DFT results

r2SCAN+rVV10 run on bare AlN(10-10), surface N atom (bonded to 3 Al, and to Hf of the adsorbate; level with the adsorbate-free surface's top heavy atom; one of 2 alike) beside intact adsorbed HfCl4, coverage 1.08 per nm² finished: shortest bond length N-Al = 1.88 Å, longest bond length N-Al = 1.94 Å, bond length N-Hf (to the adsorbate) = 2.08 Å